Computed values

[DFT (r2SCAN)] yavapaiite-type BaMo(PO4)2: bulk modulus = 67 GPa
[DFT (r2SCAN)] Mg14CdAl (P-6m2): bulk modulus = 43 GPa
[DFT (r2SCAN)] LaAg2Ga3 (P6/mmm): bulk modulus = 85 GPa
[DFT (r2SCAN)] K2Sn2Se5 (C2/c): bulk modulus = 23 GPa
[r2SCAN+rVV10] TlSnS3 (P-1): bulk modulus = 26 GPa
[r2SCAN+rVV10] Mg2Cd3Se5 (I-4m2): bulk modulus = 53 GPa
[DFT (r2SCAN)] B2 ScZn (Pm-3m): bulk modulus = 83 GPa
[DFT (r2SCAN)] Y2CoSn6 (Cmmm): bulk modulus = 70 GPa
[DFT (r2SCAN)] Mn3Pd7 (C2/m): bulk modulus = 157 GPa
[DFT (r2SCAN)] Lu2FeCo2 (Immm): bulk modulus = 106 GPa
[r2SCAN+rVV10] Ag2MgSiSe4 (Pmn2_1): bulk modulus = 51 GPa
[r2SCAN+rVV10] PbSnTe2 (P4/mmm): bulk modulus = 46 GPa
[DFT (r2SCAN)] Ba2CuSi (Amm2): bulk modulus = 33 GPa
[DFT (PBEsol)] Cr3Si (Pm-3n): bulk modulus = 267 GPa
[r2SCAN+rVV10] Co5B2P (I4/mcm): bulk modulus = 204 GPa
[r2SCAN+rVV10] L12 MnNi3: bulk modulus = 198 GPa
[DFT (r2SCAN)] BaCuS3 (P2_1): bulk modulus = 44 GPa
[DFT (r2SCAN)] GaAl7O12 (R-3): bulk modulus = 254 GPa
[r2SCAN+rVV10] Heusler ScNi2Sn (Fm-3m): bulk modulus = 147 GPa
[DFT (r2SCAN)] KGe3As3 (Pnma): bulk modulus = 21 GPa
[r2SCAN+rVV10] CuMg2InS4 (Pmn21): bulk modulus = 67 GPa
[DFT (r2SCAN)] ZrVAl (Amm2): bulk modulus = 115 GPa
[DFT (r2SCAN)] orthorhombic W2C: bulk modulus = 353 GPa
[DFT (r2SCAN)] Ag7SeS3 (Cm): bulk modulus = 41 GPa
[DFT (r2SCAN)] CeRuRh (Imma): bulk modulus = 169 GPa
[r2SCAN+rVV10] Ge2Te3 (P-31m): bulk modulus = 32 GPa
[DFT (r2SCAN)] Sr3Ag2In3 (Cmcm): bulk modulus = 39 GPa
[r2SCAN+rVV10] Pb31MnSe32 (Pm-3m): bulk modulus = 55 GPa
[DFT (r2SCAN)] TmAgMo2O8 (P4/nnc), NSP calculation: bulk modulus = 78 GPa
[r2SCAN+rVV10] Li2ReBr6 (P-31m): bulk modulus = 16 GPa
[DFT (r2SCAN)] NaSrSb (Pnma): bulk modulus = 30 GPa
[r2SCAN+rVV10] KSbP2S6 (P2_1): bulk modulus = 19 GPa